Computed values

Q: What does transition-state theory on optB88-vdW//r²SCAN+rVV10 give for the reaction O-H* + MoCl5 → O-MoCl4* + HCl at a full inhibitor layer of butanoic acid (bound by nPrCOOH + OH* → C4H7O2* + H2O; 3.4 per nm²) on amorphous SiO2 with 4.1 OH/nm² (1.45 nm² cell, gas at 10 Pa) (remark: not checked against measurements; an unconfirmed saddle; one patch of a glass that a learned potential made; the separated products may be too high; the slab has a lower form; with estimated vibrations)?
A: The log10 of net reaction events per site per second at 250 °C, disregarding competing reactions is -13.9, the log10 of net reaction events per site per second at 400 °C, disregarding competing reactions is -10.8 and the log10 of net reaction events per site per second at 550 °C, disregarding competing reactions is -8.9.

Q: What does transition-state theory on HSE06-D3(BJ)//r²SCAN+rVV10 give for the reaction O-H* + SiMe2(NMe2)2 → O-SiMe2(NMe2)* + HNMe2 (SiMe2(NMe2)2 = bis(dimethylamino)dimethylsilane) on β-Si3N4(0001) surface terminated with 6.0 OH nm⁻² and 6.0 NH nm⁻² (1.50 nm² cell, gas at 10 Pa) (remark: r2SCAN+rVV10 missed its lab check on sticking probabilities; a lower path may exist; the slab has a lower form)?
A: The log10 of net reaction events per site per second at 150 °C, disregarding competing reactions is -2.0, the log10 of net reaction events per site per second at 250 °C, disregarding competing reactions is -2.1, the log10 of net reaction events per site per second at 350 °C, disregarding competing reactions is -2.2 and the log10 of net reaction events per site per second at 450 °C, disregarding competing reactions is -2.2.